Computed values

crystal	symmetry	case	method	remark	result
V_O in a-In-Ga-O (In:Ga = 1:1)	-	site-averaged, N = 3, O-site neighbors: 3 Ga	HSE06	a learned potential made the glass; not checked against measurements; the RPA puts such levels lower in energy; some of its traps are shallow in r2SCAN, and may ionise in a larger cell	(2+/0) CTL below the CBM -0.47 eV; Ec − E(+2/0), both charge states taken after any downhill hop -0.72 eV; EC − ε(+2/0), both charge states at one site -0.07 eV
second transition state in the aqueous cleavage of the Ge-Ge bond of GeH2(GeH3)-GeH3 (a cluster model of germanium) by water (helped by ethylenediamine)	-	3 further explicit waters, etchant at 1 mol/L, direct path with no adduct; at this point: H transfer	B3LYP-D4/C-PCM	-	Ge-Ge bond distance (bond to the leaving group) 4.252 Å; imaginary frequency magnitude 1338 cm^-1
V_O near the a-HfO2/a-In3GaZn2O8 interface	-	6.3 Å into the amorphous In3GaZn2O8 from interface 2, total charge 0, reaction: the O vacancy + H2 → 2 H on its cations	RPBE	one path at one site in one model; may include a change elsewhere in the stack; not checked against measurements	forward activation energy 0.72 eV; reverse barrier 0.85 eV; energy of reaction (final minus initial state) -0.12 eV
amorphous HfO2 with 6.7 OH per nm²	-	reaction O-H* + HfI4 → O-HfI3* + HI at a full inhibitor layer of butanethiol (bound by BuSH + OH* → C4H9S* + H2O; 3.3 per nm²), less one molecule per cell,, 1.19 nm² cell, gas at 10 Pa	transition-state theory on ωB97M-V//r²SCAN+rVV10	not checked against measurements; an unconfirmed saddle; one patch of a glass that a learned potential made; the separated products may be too high; with estimated vibrations	log10 of the net rate per site in s⁻¹ at 150 °C, for this reaction in the absence of competing ones 2.6; log10 of the net rate per site in s⁻¹ at 250 °C, for this reaction in the absence of competing ones 3.9; log10 of the net rate per site in s⁻¹ at 350 °C, for this reaction in the absence of competing ones 3.9
aqueous oxidation of the Si-Si bond of Si(SiH3)(SnH3)(OH)-SiH3 (a cluster model of SiGeSn) by HO2⁻	-	3 additional explicit water molecules, 1 M etchant, stepwise oxidation	LC-ωPBE-D3(BJ)/SMD//B3LYP-D4	this method missed its lab check	free energy of the pre-reaction complex with respect to the isolated reactants at 25 °C -15.5 kJ/mol; ΔG_TS1 relative to the sum of the isolated reactants (Si–O bond making, T = 25 °C) 28.0 kJ/mol; ΔG(INT) vs. separated reactants (bond intact, 25 °C) 12.9 kJ/mol; ΔG‡ of TS2 measured from the separated reactants at 25 °C (Si–O formation with Si–Si and O–O scission and 3 H transfers) 62.0 kJ/mol; ΔG(separated reactants → product complex) at 25 °C -517.0 kJ/mol
pristine Cu(110)	-	reaction Hf(NMe2)4 → C8H23HfN4* + H* (by C-H scission; Hf(NMe2)4 = tetrakis(dimethylamido)hafnium) at a full inhibitor layer of butanethiol (bound by BuSH → C4H9S* + ½ H2; 5.6 per nm²), less one molecule per cell,, 1.08 nm² supercell	r²SCAN+rVV10	the inhibitors move aside, over an unknown barrier	length of the reacting C–H bond in the transition-state structure 1.99 Å; length of the reacting H–Cu bond in the transition-state structure 1.68 Å; length of the reacting C–Cu bond in the transition-state structure 3.39 Å
decomposition of surface-bound HCHO to surface-bound CH2 and oxygen adatom on Ru(10-15)	-	-	rev-vdW-DF2	not checked against measurements	energy change of the surface reaction, each species adsorbed on its own -0.94 eV
polar orthorhombic (Pca21) Hf0.5Zr0.5O2 with Si on 3.12% of the cation sites and uncompensated vacancies on 3.12% of the O sites	-	stress-free, one quasi-random Zr16Hf15SiO62 cell, single domain, axis 1 the long one and 3 along the polarization as counted from fluorite	HSE06	not checked against measurements	piezoelectric stress constant e33 -1.13 C/m2; piezoelectric stress constant e31 -1.88 C/m2; piezoelectric stress constant e32 -1.74 C/m2; piezoelectric stress constant e15 -0.29 C/m2; piezoelectric stress constant e24 0.50 C/m2
a-SiO2 with a surface OH coverage of 4.1 per nm²	-	reaction O-H* + HfCl4 → O-HfCl3* + HCl at a full inhibitor layer of 1,3-dimethylimidazol-2-ylidene (bound by IMe + H* → C5H9N2*; 0.7 per nm²), 1.45 nm² supercell	HSE06-D3(BJ)//r²SCAN+rVV10	not checked against measurements; one patch of a glass that a learned potential made; the slab has a lower form	energy of the transition state with respect to the separated reactants -1.54 eV; transition-state energy relative to the adsorbed state 0.87 eV; inhibitor-induced shift in transition-state energy (inhibited minus uninhibited surface, each at its best site) -0.81 eV; adsorbed-product state energy with respect to the isolated reactants -1.98 eV; reaction energy including product desorption, relative to the separated reactants -1.56 eV
ZrSi2	Cmcm, #63	-	rev-vdW-DF2	-	minimum Si-Si distance 2.419 Å; shortest silicon-zirconium distance 2.719 Å
the gas-phase dissociation TiH2F2 → TiH2F + F	-	-	CCSD(T)//ωB97X-D3(BJ)	not checked against measurements	bond dissociation energy at 0 K 6.19 eV
α-Ga2O3	-	C in an interstitial position, chemical potentials referenced to the elemental phases	rev-vdW-DF2 with HSE06 band edges	a lower state may be missing; an unsure finite-size correction; not checked against measurements	defect formation enthalpy with the Fermi energy at midgap 1.54 eV; preferred defect charge q with the electron chemical potential at mid-gap 4 e
reaction HMe-amd* → Me-amd* + H* on Si-terminated CoSi2(111)	-	HMe-amd: N,N'-dimethylacetamidine, Me-amd: N,N'-dimethylacetamidinate	harmonic transition-state theory on rev-vdW-DF2	this method missed its lab check on barriers	log10(kf/s⁻¹) at 200 °C 5.3; log10(kf/s⁻¹) at 300 °C 6.5; log10(kf/s⁻¹) at 400 °C 7.3; 300 °C reverse rate constant per site at unit coverages, log10(k/s⁻¹) 3.3; log10 of the reaction probability per incident gas molecule at 300 °C 0.0
amorphous In-Ga-Zn-O (In:Ga:Zn = 4:2:3)	-	O atom (bonded to 1 In, 1 Ga and 2 Zn; 3.05 Å from the defect) at interstitial H (charge -1; as a hydroxyl; nearest metals Zn at 2.4 Å, Zn at 2.6 Å, Ga at 2.7 Å, In at 2.8 Å and In at 2.8 Å)	r²SCAN	such values missed their lab check; a learned potential made the glass; metals trap two of the electrons, and in HSE06 such forms are almost never as stable as charge +1	nuclear quadrupole coupling constant C_Q of ¹⁷O 1.47 MHz; η (EFG) 0.03
amorphous In-Ga-Zn oxide (In:Ga:Zn = 2:1:1)	-	In atom (bonded to 6 O; 3.44 Å from the defect) at interstitial H (charge -1; as a hydroxyl; nearest metals Zn at 2.3 Å, In at 2.6 Å, In at 2.7 Å, In at 3.0 Å and In at 3.0 Å)	r²SCAN	not checked against measurements; a learned potential made the glass; it may ionize in a larger cell; metals trap two of the electrons, and in HSE06 such forms are almost never as stable as charge +1; without the cell's charged background, about 0.2 eV higher per unit of positive charge; with the core hole its sign may differ	initial-state In 1s binding energy relative to the average for indium in the defect-free film -0.18 eV; initial-state indium 1s core-electron binding energy minus that of the same atom without the defect -0.14 eV
VAl3	I4/mmm, #139	native vanadium interstitial, V split interstitial (V-V dumbbell on V site), lowest of those found, tI8 D0_22	PBEsol + dilute-defect thermodynamics	not checked against measurements	apparent defect formation energy at 300 °C, stoichiometric composition 4.76 eV; apparent defect formation energy at 300 °C, 0.2 at.% excess Al 6.02 eV; apparent defect formation energy at 300 °C, 0.2 at.% excess V 3.81 eV
cyclo[CH2CH2CH2CH2CH](ads) → cyclo[CH2CH2CH2CHCH](ads) + H(ads) on the mixed Ru/Si-terminated (110) surface of CsCl-structured RuSi	-	-	rev-vdW-DF2	this method missed its lab check	forward activation barrier from the adsorbed reactant 0.57 eV
gaseous MnO2Cl⁻	-	quartet, anion of: chlorodioxomanganese	ωB97X-D3(BJ)	a ground state's spin is unsure	centre-to-ligand Mn–O distance 1.612 Å; d(Mn–Cl) 2.231 Å; Cl–Mn–O angle 120 degrees; bond angle ∠(O–Mn–O) 120 degrees
SiCl2I2 adsorbed on Si-terminated IrSi(011) (axes b < a < c)	-	-	r²SCAN+rVV10//rev-vdW-DF2	the same calculation in rev-vdW-DF2 missed its lab check	adsorption energy ΔE_ads (exothermic negative) -0.88 eV; formation energy w.r.t. HCl(g) + SiH4(g) + HI(g) + H2(g) -3.87 eV
polar orthorhombic HfO2 (space group 29) with a cation-site Ce fraction of 6.25%	-	(111) thin film, in-plane biaxial strain 0%, one Hf30Ce2O64 quasirandom supercell, homogeneous ferroelectric switching along the polar/spacer layer-exchange path	r²SCAN+rVV10	-	mean anion displacement relative to the cations 0.558 Å; path-averaged dynamical charge of the anion -1.94 e
TiSi (101)	Pnma, #62	outer planes as cut: Ti/Ti/TiSi/Si at depths of 0.0/0.4/1.4/1.8 Å, axes: 6.5 × 3.6 × 5.0 Å	rev-vdW-DF2	not checked against measurements	electron work function 3.9 eV
La-substituted polar orthorhombic HfO2 with La on 18.8% of cation sites and 4.69% of the O sites vacant to compensate it	-	fully relaxed Hf26La6O61 supercell, one special quasi-random structure	r²SCAN	not checked against measurements; the polar phase is strongly distorted	calculated Eg (counting any defect levels) 4.1 eV
single S-for-Cu substitution 1.0 Å under the terminating Al plane of θ-CuAl2(001)	-	S shifts off the site during geometry optimization	RPBE on rescaled rev-vdW-DF2 geometries	the same calculation in rev-vdW-DF2 missed its lab check on pure metals; reference state: a host atom moved far off its site	ΔE_seg (this site minus the equivalent site at 3.5 Å depth) -2.39 eV
rock-salt AlN doped with 50 at.% In (cation basis)	-	fully relaxed Al24In24N48 supercell, one special quasi-random structure	r²SCAN	the same calculation in r2SCAN+rVV10 missed its lab check	total energy relative to the wurtzite structure 569.3 meV per formula unit
gaseous HfCp2(OH)	-	name: bis(cyclopentadienyl)(hydroxo)hafnium	ωB97X-D3(BJ)	-	highest Hirshfeld spin population on one cyclopentadienyl ligand 0.13; integrated spin density on the OH ligand (Hirshfeld partitioning) 0.01
the reaction CH3C(CH2)N* → CH3C(CH)N* + H* on Mo(110)	-	-	optB88-vdW//rev-vdW-DF2	not checked against measurements	energy change of the surface reaction, each species adsorbed on its own -0.41 eV
the gas-phase ion-pair formation e⁻ + Al(vinyl)Cl2 → Al(vinyl)Cl⁺ + Cl⁻ + e⁻	-	-	PBE0-D3(BJ)//ωB97X-D3(BJ)	not checked against measurements	Eth (thermochemical, 0 K) 8.52 eV
lone iridium adatom at a B step on Ir(111) whose edge has silver in every second site	-	-	transition-state theory on PBEsol with r²SCAN+rVV10's prefactor	the same calculation in r2SCAN+rVV10 missed its lab check on barriers; the adatom is metastable, as it's lower once it enters or rearranges the surface; the added element's arrangement is assumed	rate constant k(25 °C) per path for descent of the step by hopping 5.8e-17 s⁻¹; rate constant k(100 °C) per path for descent of the step by hopping 3.4e-11 s⁻¹; rate constant k(250 °C) per path for descent of the step by hopping 0.00013 s⁻¹; rate constant k(400 °C) per path for descent of the step by hopping 0.57 s⁻¹
epitaxial Cu strained to the in-plane lattice of Au(110)	-	1 ML thick	r²SCAN+rVV10	a form with a torn or sheared substrate is lower	vacuum level relative to the Fermi level 4.58 eV; shortest interfacial bond length to substrate Au 2.52 Å; Bader charge per atom in the first layer 0.31 e; absolute Hirshfeld spin moment per atom of the top layer 0.00 Bohr magnetons; surface-layer d-band centre with respect to the Fermi level -2.11 eV
H-containing amorphous SiOCN (11 at.% H, simulated as Si40O40N18C10H14)	-	reaction Si-C + HF → Si-F + H-C of one molecule with one Si-C bond, at one 1.98 Å bond picked for a low transition state, with the attacked Si bonded to 2 O, 1 N and 1 C, and the leaving C to 2 H and 2 Si at angles of 97°, 109° and 140° to the bond	rev-vdW-DF2 on r²SCAN+rVV10 geometries	the same calculation in r2SCAN+rVV10 missed its lab check on reaction energies; the glass is a bond-switching model	reaction energy relative to the gas-phase molecule and the pristine glass (negative = exothermic) -2.85 eV
single copper atom substituted into the tungsten lattice 2.2 Å beneath the (110) face	-	-	r²SCAN+rVV10 on rescaled rev-vdW-DF2 geometries	the same calculation in rev-vdW-DF2 missed its lab check on pure metals	energy to replace one tungsten atom with copper using the elemental solids as reservoirs 1.57 eV; ΔE_seg (this site minus the equivalent site at 4.4 Å depth) -0.05 eV
zinc-blende SiC	-	Ge incorporated on the C sublattice, 1 × 10²⁰ neutral defects per cubic centimeter	PBEsol (partly with r²SCAN force constants) + T-matrix and Boltzmann transport	the same calculation in r2SCAN missed its lab check; may not be converged in the phonon mesh	relative reduction in κph (300 K) 59 %; thermal resistivity increment ΔW (300 K) 2.9 m K/kW